First-principles data

| crystal | symmetry | theory | formation energy [eV per atom] |
|---|---|---|---|
| SnGe5O12 | P-31m | r2SCAN meta-GGA | -1.75 |
| SnPbTe2 | R3m | r2SCAN meta-GGA | -0.38 |